Computed values

HSE06+SOC predicts that hole transport in zincblende AgI has a Seebeck coefficient at 900 K and a carrier concentration of 1e+18 cm⁻³ of 654 μV/K, a Seebeck coefficient at 900 K and a carrier concentration of 1e+19 cm⁻³ of 456 μV/K, a Seebeck coefficient at 900 K and a carrier concentration of 1e+20 cm⁻³ of 263 μV/K and a Seebeck coefficient at 900 K and a carrier concentration of 1e+21 cm⁻³ of 106 μV/K.
HSE06+SOC gives mobile electrons in CaGa$_2$TeO$_6$ (space group No. 15) a Seebeck coefficient at 900 K and a carrier concentration of 1e+18 cm⁻³ of -730 μV/K, a Seebeck coefficient at 900 K and a carrier concentration of 1e+19 cm⁻³ of -531 μV/K, a Seebeck coefficient at 900 K and a carrier concentration of 1e+20 cm⁻³ of -333 μV/K and a Seebeck coefficient at 900 K and a carrier concentration of 1e+21 cm⁻³ of -134 μV/K.
r2SCAN+SOC predicts that hole transport in chalcopyrite AgAlS$_2$ has a Seebeck coefficient at 900 K and a carrier concentration of 1e+18 cm⁻³ of 822 μV/K, a Seebeck coefficient at 900 K and a carrier concentration of 1e+19 cm⁻³ of 624 μV/K, a Seebeck coefficient at 900 K and a carrier concentration of 1e+20 cm⁻³ of 425 μV/K and a Seebeck coefficient at 900 K and a carrier concentration of 1e+21 cm⁻³ of 224 μV/K.
HSE06+SOC gives mobile electrons in Na$_5$Zr$_2$F$_{13}$ (space group No. 12) (remark: The electrons are so heavy that they may hop rather than move in bands, which the calculation assumes) a Seebeck coefficient at 900 K and a carrier concentration of 1e+18 cm⁻³ of -802 μV/K, a Seebeck coefficient at 900 K and a carrier concentration of 1e+19 cm⁻³ of -604 μV/K, a Seebeck coefficient at 900 K and a carrier concentration of 1e+20 cm⁻³ of -406 μV/K and a Seebeck coefficient at 900 K and a carrier concentration of 1e+21 cm⁻³ of -206 μV/K.
HSE06+SOC predicts that mobile electrons in Ba$_3$SrTa$_2$O$_9$ (space group No. 176) has a Seebeck coefficient at 900 K and a carrier concentration of 1e+18 cm⁻³ of -728 μV/K, a Seebeck coefficient at 900 K and a carrier concentration of 1e+19 cm⁻³ of -531 μV/K, a Seebeck coefficient at 900 K and a carrier concentration of 1e+20 cm⁻³ of -336 μV/K and a Seebeck coefficient at 900 K and a carrier concentration of 1e+21 cm⁻³ of -161 μV/K.
r2SCAN+SOC predicts that mobile electrons in zircon-type YVO$_4$ has a Seebeck coefficient at 900 K and a carrier concentration of 1e+18 cm⁻³ of -664 μV/K, a Seebeck coefficient at 900 K and a carrier concentration of 1e+19 cm⁻³ of -466 μV/K, a Seebeck coefficient at 900 K and a carrier concentration of 1e+20 cm⁻³ of -271 μV/K and a Seebeck coefficient at 900 K and a carrier concentration of 1e+21 cm⁻³ of -105 μV/K.
HSE06+SOC predicts that mobile electrons in SrIn$_2$N$_2$ (space group No. 194) has a Seebeck coefficient at 900 K and a carrier concentration of 1e+18 cm⁻³ of -387 μV/K, a Seebeck coefficient at 900 K and a carrier concentration of 1e+19 cm⁻³ of -200 μV/K and a Seebeck coefficient at 900 K and a carrier concentration of 1e+20 cm⁻³ of -64 μV/K.
r2SCAN+SOC gives hole transport in SnS$_2$ (space group No. 166) a Seebeck coefficient at 900 K and a carrier concentration of 1e+18 cm⁻³ of 827 μV/K, a Seebeck coefficient at 900 K and a carrier concentration of 1e+19 cm⁻³ of 631 μV/K, a Seebeck coefficient at 900 K and a carrier concentration of 1e+20 cm⁻³ of 433 μV/K and a Seebeck coefficient at 900 K and a carrier concentration of 1e+21 cm⁻³ of 241 μV/K.
r2SCAN+SOC gives hole transport in DyMgIn (space group No. 189) (remark: The undoped crystal's own electrons and holes change the coefficient by 10 μV/K or more up to 10²⁰ per cm³ at 300 K, up to 10²¹ at 600 K and up to 10²¹ at 900 K, and the second set's often at heavier doping and lower temperature too. Those values, of which some even have their sign reversed, hang on the overlap, and on giving electrons and holes the same relaxation time. r2SCAN can close a real gap. In the DFT code and without spin-orbit coupling, HSE06 gives these bands no gap) a Seebeck coefficient at 900 K and a carrier concentration of 1e+18 cm⁻³ of -28 μV/K, a Seebeck coefficient at 900 K and a carrier concentration of 1e+19 cm⁻³ of -28 μV/K, a Seebeck coefficient at 900 K and a carrier concentration of 1e+20 cm⁻³ of -24 μV/K and a Seebeck coefficient at 900 K and a carrier concentration of 1e+21 cm⁻³ of 33 μV/K.
HSE06+SOC gives hole transport in ordered Ga$_{0.75}$Al$_{0.25}$Sb (space group No. 215) a Seebeck coefficient at 900 K and a carrier concentration of 1e+18 cm⁻³ of 464 μV/K, a Seebeck coefficient at 900 K and a carrier concentration of 1e+19 cm⁻³ of 360 μV/K and a Seebeck coefficient at 900 K and a carrier concentration of 1e+20 cm⁻³ of 182 μV/K.
r2SCAN+SOC gives mobile electrons in C$_7$H$_4$N$_3$OTl (space group No. 2) a Seebeck coefficient at 900 K and a carrier concentration of 1e+18 cm⁻³ of -703 μV/K, a Seebeck coefficient at 900 K and a carrier concentration of 1e+19 cm⁻³ of -505 μV/K, a Seebeck coefficient at 900 K and a carrier concentration of 1e+20 cm⁻³ of -306 μV/K and a Seebeck coefficient at 900 K and a carrier concentration of 1e+21 cm⁻³ of -109 μV/K.
r2SCAN+SOC predicts that electrons in Ca4BiSbO (space group I4mm) (remark: The undoped crystal's own electrons and holes change the coefficient by 10 μV/K or more up to 10¹⁸ per cm³ at 900 K, and the second set's often at heavier doping and lower temperature too. Those values hang on the gap, and on giving electrons and holes the same relaxation time. r2SCAN usually makes a gap too narrow. HSE06 gives these bands a gap of 1.09 eV) has a Seebeck coefficient at 900 K and a carrier concentration of 1e+18 cm⁻³ of -483 μV/K, a Seebeck coefficient at 900 K and a carrier concentration of 1e+19 cm⁻³ of -317 μV/K and a Seebeck coefficient at 900 K and a carrier concentration of 1e+20 cm⁻³ of -153 μV/K.
r2SCAN+SOC predicts that holes in SrCa3Sn2 (space group Pmc21) (remark: The undoped crystal's own electrons and holes change the coefficient by 10 μV/K or more up to 10¹⁸ per cm³ at 600 K and up to 10¹⁹ at 900 K, and the second set's often at heavier doping and lower temperature too. Those values, of which some even have their sign reversed, hang on the gap, and on giving electrons and holes the same relaxation time. r2SCAN usually makes a gap too narrow. HSE06 gives these bands a gap of 0.57 eV) has a Seebeck coefficient at 900 K and a carrier concentration of 1e+18 cm⁻³ of -109 μV/K, a Seebeck coefficient at 900 K and a carrier concentration of 1e+19 cm⁻³ of 179 μV/K, a Seebeck coefficient at 900 K and a carrier concentration of 1e+20 cm⁻³ of 226 μV/K and a Seebeck coefficient at 900 K and a carrier concentration of 1e+21 cm⁻³ of 92 μV/K.
r2SCAN+SOC gives valence-band holes in Ba2GaSnP (space group P21/m) (remark: The undoped crystal's own electrons and holes change the coefficient by 10 μV/K or more up to 10¹⁹ per cm³ at 300 K, up to 10²⁰ at 600 K and up to 10²⁰ at 900 K, and the second set's often at heavier doping and lower temperature too. Those values hang on the gap, and on giving electrons and holes the same relaxation time. r2SCAN usually makes a gap too narrow. HSE06 gives these bands a gap of 0.25 eV) a Seebeck coefficient at 900 K and a carrier concentration of 1e+18 cm⁻³ of 27 μV/K, a Seebeck coefficient at 900 K and a carrier concentration of 1e+19 cm⁻³ of 34 μV/K, a Seebeck coefficient at 900 K and a carrier concentration of 1e+20 cm⁻³ of 85 μV/K and a Seebeck coefficient at 900 K and a carrier concentration of 1e+21 cm⁻³ of 47 μV/K.
HSE06+SOC gives mobile electrons in WO$_3$ (space group No. 63) a Seebeck coefficient at 900 K and a carrier concentration of 1e+18 cm⁻³ of -664 μV/K, a Seebeck coefficient at 900 K and a carrier concentration of 1e+19 cm⁻³ of -467 μV/K, a Seebeck coefficient at 900 K and a carrier concentration of 1e+20 cm⁻³ of -279 μV/K and a Seebeck coefficient at 900 K and a carrier concentration of 1e+21 cm⁻³ of -108 μV/K.
r2SCAN+SOC gives hole transport in La$_3$Au$_3$Bi$_4$ (space group No. 220) (remark: The undoped crystal's own electrons and holes change the coefficient by 10 μV/K or more up to 10¹⁸ per cm³ at 300 K, up to 10²⁰ at 600 K and up to 10²⁰ at 900 K, and the second set's often at heavier doping and lower temperature too. Those values, of which some even have their sign reversed, hang on the gap, and on giving electrons and holes the same relaxation time. r2SCAN usually makes a gap too narrow. HSE06 gives these bands a gap of 0.49 eV) a Seebeck coefficient at 900 K and a carrier concentration of 1e+18 cm⁻³ of -183 μV/K, a Seebeck coefficient at 900 K and a carrier concentration of 1e+19 cm⁻³ of -155 μV/K, a Seebeck coefficient at 900 K and a carrier concentration of 1e+20 cm⁻³ of 134 μV/K and a Seebeck coefficient at 900 K and a carrier concentration of 1e+21 cm⁻³ of 142 μV/K.
r2SCAN+SOC gives holes in C14H24Ag2F4O4S4 (space group P-1) a Seebeck coefficient at 900 K and a carrier concentration of 1e+18 cm⁻³ of 738 μV/K, a Seebeck coefficient at 900 K and a carrier concentration of 1e+19 cm⁻³ of 540 μV/K, a Seebeck coefficient at 900 K and a carrier concentration of 1e+20 cm⁻³ of 341 μV/K and a Seebeck coefficient at 900 K and a carrier concentration of 1e+21 cm⁻³ of 140 μV/K.
HSE06+SOC gives holes in La2Ti2SiO9 (space group C2/m) a Seebeck coefficient at 900 K and a carrier concentration of 1e+18 cm⁻³ of 792 μV/K, a Seebeck coefficient at 900 K and a carrier concentration of 1e+19 cm⁻³ of 593 μV/K, a Seebeck coefficient at 900 K and a carrier concentration of 1e+20 cm⁻³ of 395 μV/K and a Seebeck coefficient at 900 K and a carrier concentration of 1e+21 cm⁻³ of 203 μV/K.
r2SCAN+SOC predicts that mobile electrons in C$_{10}$H$_{16}$Ag$_2$I$_4$N$_4$ (space group No. 2) has a Seebeck coefficient at 900 K and a carrier concentration of 1e+18 cm⁻³ of -711 μV/K, a Seebeck coefficient at 900 K and a carrier concentration of 1e+19 cm⁻³ of -513 μV/K, a Seebeck coefficient at 900 K and a carrier concentration of 1e+20 cm⁻³ of -314 μV/K and a Seebeck coefficient at 900 K and a carrier concentration of 1e+21 cm⁻³ of -116 μV/K.
r2SCAN+SOC gives mobile electrons in Ag$_2$CdSiTeS$_3$ (space group No. 8) a Seebeck coefficient at 900 K and a carrier concentration of 1e+18 cm⁻³ of -426 μV/K, a Seebeck coefficient at 900 K and a carrier concentration of 1e+19 cm⁻³ of -243 μV/K and a Seebeck coefficient at 900 K and a carrier concentration of 1e+20 cm⁻³ of -96 μV/K.
HSE06+SOC gives mobile electrons in CaCl$_2$·2H$_2$O (space group No. 60) a Seebeck coefficient at 900 K and a carrier concentration of 1e+18 cm⁻³ of -536 μV/K, a Seebeck coefficient at 900 K and a carrier concentration of 1e+19 cm⁻³ of -339 μV/K and a Seebeck coefficient at 900 K and a carrier concentration of 1e+20 cm⁻³ of -158 μV/K.
r2SCAN+SOC predicts that valence-band holes in Li3PrSb2 (space group P-3m1) (remark: The undoped crystal's own electrons and holes change the coefficient by 10 μV/K or more up to 10¹⁹ per cm³ at 300 K, up to 10²⁰ at 600 K and up to 10²⁰ at 900 K, and the second set's often at heavier doping and lower temperature too. Those values, of which some even have their sign reversed, hang on the overlap, and on giving electrons and holes the same relaxation time. r2SCAN can close a real gap. In the DFT code and without spin-orbit coupling, HSE06 gives these bands a gap of 0.07 eV) has a Seebeck coefficient at 900 K and a carrier concentration of 1e+18 cm⁻³ of -30 μV/K, a Seebeck coefficient at 900 K and a carrier concentration of 1e+19 cm⁻³ of -23 μV/K, a Seebeck coefficient at 900 K and a carrier concentration of 1e+20 cm⁻³ of 41 μV/K and a Seebeck coefficient at 900 K and a carrier concentration of 1e+21 cm⁻³ of 68 μV/K.
HSE06+SOC gives hole transport in chalcopyrite MgGeP$_2$ a Seebeck coefficient at 900 K and a carrier concentration of 1e+18 cm⁻³ of 684 μV/K, a Seebeck coefficient at 900 K and a carrier concentration of 1e+19 cm⁻³ of 488 μV/K, a Seebeck coefficient at 900 K and a carrier concentration of 1e+20 cm⁻³ of 300 μV/K and a Seebeck coefficient at 900 K and a carrier concentration of 1e+21 cm⁻³ of 145 μV/K.
r2SCAN+SOC predicts that mobile electrons in Ca$_5$Ta$_4$O$_{15}$ (space group No. 164) has a Seebeck coefficient at 900 K and a carrier concentration of 1e+18 cm⁻³ of -731 μV/K, a Seebeck coefficient at 900 K and a carrier concentration of 1e+19 cm⁻³ of -533 μV/K, a Seebeck coefficient at 900 K and a carrier concentration of 1e+20 cm⁻³ of -338 μV/K and a Seebeck coefficient at 900 K and a carrier concentration of 1e+21 cm⁻³ of -160 μV/K.
r2SCAN+SOC gives hole transport in gamma-BaAlF$_5$ (space group No. 4) (remark: The holes are so heavy that they may hop rather than move in bands, which the calculation assumes) a Seebeck coefficient at 900 K and a carrier concentration of 1e+18 cm⁻³ of 916 μV/K, a Seebeck coefficient at 900 K and a carrier concentration of 1e+19 cm⁻³ of 718 μV/K, a Seebeck coefficient at 900 K and a carrier concentration of 1e+20 cm⁻³ of 520 μV/K and a Seebeck coefficient at 900 K and a carrier concentration of 1e+21 cm⁻³ of 323 μV/K.
r2SCAN+SOC gives mobile electrons in C$_6$H$_6$AgBF$_4$N$_4$ (space group No. 7) a Seebeck coefficient at 900 K and a carrier concentration of 1e+18 cm⁻³ of -762 μV/K, a Seebeck coefficient at 900 K and a carrier concentration of 1e+19 cm⁻³ of -564 μV/K, a Seebeck coefficient at 900 K and a carrier concentration of 1e+20 cm⁻³ of -365 μV/K and a Seebeck coefficient at 900 K and a carrier concentration of 1e+21 cm⁻³ of -164 μV/K.
r2SCAN+SOC predicts that mobile electrons in dolomite-type MgSn(BO$_3$)$_2$ has a Seebeck coefficient at 900 K and a carrier concentration of 1e+18 cm⁻³ of -608 μV/K, a Seebeck coefficient at 900 K and a carrier concentration of 1e+19 cm⁻³ of -411 μV/K, a Seebeck coefficient at 900 K and a carrier concentration of 1e+20 cm⁻³ of -221 μV/K and a Seebeck coefficient at 900 K and a carrier concentration of 1e+21 cm⁻³ of -81 μV/K.
HSE06+SOC predicts that hole transport in CaSn$_2$O$_5$ (space group No. 63) has a Seebeck coefficient at 900 K and a carrier concentration of 1e+18 cm⁻³ of 819 μV/K, a Seebeck coefficient at 900 K and a carrier concentration of 1e+19 cm⁻³ of 621 μV/K, a Seebeck coefficient at 900 K and a carrier concentration of 1e+20 cm⁻³ of 423 μV/K and a Seebeck coefficient at 900 K and a carrier concentration of 1e+21 cm⁻³ of 224 μV/K.
r2SCAN+SOC gives mobile electrons in TiSnO$_4$ (space group No. 65) a Seebeck coefficient at 900 K and a carrier concentration of 1e+18 cm⁻³ of -616 μV/K, a Seebeck coefficient at 900 K and a carrier concentration of 1e+19 cm⁻³ of -418 μV/K, a Seebeck coefficient at 900 K and a carrier concentration of 1e+20 cm⁻³ of -230 μV/K and a Seebeck coefficient at 900 K and a carrier concentration of 1e+21 cm⁻³ of -96 μV/K.
HSE06 gives hole transport in DyCuPb (space group No. 186) a Seebeck coefficient at 900 K and a carrier concentration of 1e+18 cm⁻³ of -26 μV/K, a Seebeck coefficient at 900 K and a carrier concentration of 1e+19 cm⁻³ of -26 μV/K, a Seebeck coefficient at 900 K and a carrier concentration of 1e+20 cm⁻³ of -25 μV/K and a Seebeck coefficient at 900 K and a carrier concentration of 1e+21 cm⁻³ of 8 μV/K.
HSE06+SOC gives hole transport in Sr$_2$ZnO$_3$ (space group No. 62) a Seebeck coefficient at 900 K and a carrier concentration of 1e+18 cm⁻³ of 824 μV/K, a Seebeck coefficient at 900 K and a carrier concentration of 1e+19 cm⁻³ of 625 μV/K, a Seebeck coefficient at 900 K and a carrier concentration of 1e+20 cm⁻³ of 428 μV/K and a Seebeck coefficient at 900 K and a carrier concentration of 1e+21 cm⁻³ of 236 μV/K.
r2SCAN+SOC predicts that electrons in Nb2Ru3Sn2 (space group R3m) (remark: The undoped crystal's own electrons and holes change the coefficient by 10 μV/K or more up to 10¹⁸ per cm³ at 300 K, up to 10¹⁹ at 600 K and up to 10²⁰ at 900 K, and the second set's often at heavier doping and lower temperature too. Those values hang on the gap, and on giving electrons and holes the same relaxation time. HSE06 gives these bands a gap of 0.69 eV) has a Seebeck coefficient at 900 K and a carrier concentration of 1e+18 cm⁻³ of -75 μV/K, a Seebeck coefficient at 900 K and a carrier concentration of 1e+19 cm⁻³ of -108 μV/K, a Seebeck coefficient at 900 K and a carrier concentration of 1e+20 cm⁻³ of -182 μV/K and a Seebeck coefficient at 900 K and a carrier concentration of 1e+21 cm⁻³ of -71 μV/K.